* Al on the Ni site at the (111) twin boundary in MnP-type NiSi, 0.88 solute atoms per nm²: PBEsol (remark: not checked against measurements) ΔE_seg, most stable site, referenced to the like site in bulk NiSi (negative for binding) -1.40 eV